Calculated properties

According to r²SCAN, TaNbAuC (space group R3m) has a Ta 5d electron count per atom (filled states) of 3.8, a DOS-weighted average of E − EF over occupied Ta 5d states of -3.64 eV, a Nb 4d electron count per atom (filled states) of 4.1, a DOS-weighted average of E − EF over occupied Nb 4d states of -3.12 eV, an Au 5d electron count per atom (filled states) of 9.5 and a DOS-weighted average of E − EF over occupied Au 5d states of -4.89 eV.
At the r²SCAN level, VRuB2 (space group Pmc21) shows a V 3d electron count per atom (filled states) of 3.8, a DOS-weighted average of E − EF over occupied V 3d states of -2.67 eV, a Ru 4d electron count per atom (filled states) of 7.1, a DOS-weighted average of E − EF over occupied Ru 4d states of -3.75 eV, a B 2p electron count per atom (filled states) of 2.6 and a DOS-weighted average of E − EF over occupied B 2p states of -5.39 eV.
At the r²SCAN level, Mg4Rh2Cu (space group R-3m) shows a Rh 4d electron count per atom (filled states) of 9.1, a DOS-weighted average of E − EF over occupied Rh 4d states of -1.94 eV, a Cu 3d electron count per atom (filled states) of 9.8 and a DOS-weighted average of E − EF over occupied Cu 3d states of -2.81 eV.
According to r²SCAN, Y6Au2Zn (space group Immm) has an Y 4d electron count per atom (filled states) of 2.1, a DOS-weighted average of E − EF over occupied Y 4d states of -1.42 eV, an Au 5d electron count per atom (filled states) of 9.5, a DOS-weighted average of E − EF over occupied Au 5d states of -5.37 eV, a Zn 3d electron count per atom (filled states) of 9.9 and a DOS-weighted average of E − EF over occupied Zn 3d states of -6.92 eV.
At the r²SCAN level, Ba2Pt2Cu (space group Immm) shows a Ba 5p electron count per atom (filled states) of 6.0, a DOS-weighted average of E − EF over occupied Ba 5p states of -13.93 eV, a Pt 5d electron count per atom (filled states) of 9.4, a DOS-weighted average of E − EF over occupied Pt 5d states of -2.96 eV, a Cu 3d electron count per atom (filled states) of 9.8 and a DOS-weighted average of E − EF over occupied Cu 3d states of -2.63 eV.
According to r²SCAN, Mg2NbPt3Sb3 (space group Cc) has a Nb 4d electron count per atom (filled states) of 4.2, a VBM-referenced center of mass of the occupied Nb 4d partial DOS of -3.06 eV, a Pt 5d electron count per atom (filled states) of 9.1, a VBM-referenced center of mass of the occupied Pt 5d partial DOS of -4.33 eV, a Sb 5s electron count per atom (filled states) of 1.7 and a VBM-referenced center of mass of the occupied Sb 5s partial DOS of -10.32 eV.
At the r²SCAN+rVV10 level, TlPbSnBr6 (space group P-31c) shows a Tl 6s electron count per atom (filled states) of 1.9, a VBM-referenced center of mass of the occupied Tl 6s partial DOS of -4.35 eV, a Tl 6p electron count per atom (filled states) of 0.8, a Pb 6s electron count per atom (filled states) of 2.0, a VBM-referenced center of mass of the occupied Pb 6s partial DOS of -7.46 eV and a Pb 6p electron count per atom (filled states) of 1.3.
At the r²SCAN level, Hf6FeSb2 (space group P-62m) shows a Hf 5d electron count per atom (filled states) of 3.1, a DOS-weighted average of E − EF over occupied Hf 5d states of -1.96 eV, a Fe 3d electron count per atom (filled states) of 6.8, a DOS-weighted average of E − EF over occupied Fe 3d states of -2.18 eV, a Sb 5s electron count per atom (filled states) of 1.4 and a DOS-weighted average of E − EF over occupied Sb 5s states of -10.59 eV.
At the r²SCAN level, La3Ru2Sn3 (space group C2/m) shows a Sn 5s electron count per atom (filled states) of 1.4, a DOS-weighted average of E − EF over occupied Sn 5s states of -7.50 eV, a Sn 5p electron count per atom (filled states) of 2.7 and a DOS-weighted average of E − EF over occupied Sn 5p states of -2.40 eV.
According to r²SCAN, Sc4PdGa2Al (space group R-3m) has a Ga 4p electron count per atom (filled states) of 2.6, a DOS-weighted average of E − EF over occupied Ga 4p states of -2.62 eV, an Al 3p electron count per atom (filled states) of 2.3 and a DOS-weighted average of E − EF over occupied Al 3p states of -2.80 eV.
According to r²SCAN, SrCu2SeS (space group Cmcm) has a Cu 3d electron count per atom (filled states) of 9.8, a DOS-weighted average of E − EF over occupied Cu 3d states of -2.35 eV, a Se 4p electron count per atom (filled states) of 5.0, a DOS-weighted average of E − EF over occupied Se 4p states of -3.95 eV, a S 3p electron count per atom (filled states) of 5.3 and a DOS-weighted average of E − EF over occupied S 3p states of -3.24 eV.
According to r²SCAN, CsPbGaF6 (space group P312) has a Ga 4s electron count per atom (filled states) of 0.4, a VBM-referenced center of mass of the occupied Ga 4s partial DOS of -5.56 eV, a Ga 4p electron count per atom (filled states) of 0.6, a VBM-referenced center of mass of the occupied Ga 4p partial DOS of -3.77 eV, a F 2p electron count per atom (filled states) of 5.6 and a VBM-referenced center of mass of the occupied F 2p partial DOS of -2.39 eV.